Calculated properties

crystal; case; theory; remark; mean Bader charge of the Si bonded to it (before the kick) [e]
pristine Si(100) in the p(2×2) buckled-dimer reconstruction after an uptake of 5.1 HBr nm⁻²; recoil ejection of H from the surface, primary knock-on atom H, 1.07 Å deeper than the outermost atom, 1 H–Si bond to the slab, directed along the normal toward vacuum, 1.18 nm² cell, 0 K; DFT-r2SCAN; Bader's method divides the host's own bonds unreliably; 1.37